Simulation summary

Cs2PbGe in R3, (2-1-13) surface
functional: r2SCAN meta-GGA
remark: perhaps lowered by a distortion
specific surface energy: 0.21 J/m²

AlInCu2SeS3(01-1) in P1, no. 1
functional: r2SCAN meta-GGA
specific surface energy: 0.52 J/m²

NH4WO3(110) in P-4m2, no. 115
functional: r2SCAN meta-GGA
specific surface energy: 0.78 J/m²

HfNa2F6(11-22) in P-3m1, no. 164
functional: r2SCAN meta-GGA
remark: perhaps lowered by a distortion
specific surface energy: 0.13 J/m²

IrCdSr2O6(010) in P21/c, no. 14
functional: r2SCAN meta-GGA
remark: perhaps lowered by a distortion
specific surface energy: 1.07 J/m²

In6Mg5(001) in C2/m, no. 12
functional: r2SCAN meta-GGA
specific surface energy: 0.51 J/m²

CsGe7P15(10-11) in R3m, no. 160
functional: r²SCAN+rVV10
remark: may be polar
specific surface energy: 0.81 J/m²

Co5Ge2B(101) in I4/mcm, no. 140
functional: r2SCAN meta-GGA
specific surface energy: 1.48 J/m²